Calculated properties

We ran RPBE//rev-vdW-DF2 on the Mo(C$_2$H$_4$)F$_5$* fragmentation step giving MoF$_5$* + C$_2$H$_4$* on an Mo(110) slab (remark: the top lies below the separated reactants or products) and found that its activation barrier relative to the adsorbed reactant is -0.01 eV.